With WC, we obtain for CdSn5Te6 (C2/m, No. 12) a calculated band gap of 0.00 eV.